InAl3As3Sb (Pm), Sn substituting for Al (next to 4 As), 1 in 12; r2SCAN+D3(BJ)-ATM; ΔE$_{sub}$ 1.8 eV
Y$_{3}$Ni$_{8}$Ag (R3m), Sr-on-Y substitution (next to 12 Ni and 4 Y), sublattice concentration 1/9; BEEF-vdW (remark: doubtful: it includes the strain energy of another functional's geometry); ΔE$_{sub}$ 1.5 eV
ordered Cd$_{0.125}$Zn$_{0.875}$Te (P3m1), Al-on-Zn substitution (site 5 of 7), sublattice concentration 1/21; r2SCAN+D3(BJ) (remark: doubtful: it includes the strain energy of another functional's geometry); ΔE$_{sub}$ 1.5 eV
Mg$_{3}$RuZn$_{8}$ (P3m1), Sn-on-Mg substitution (next to 1 Mg, 3 Ru and 12 Zn), sublattice concentration 1/9; WC (remark: doubtful: it includes the strain energy of another functional's geometry); ΔE$_{sub}$ 0.9 eV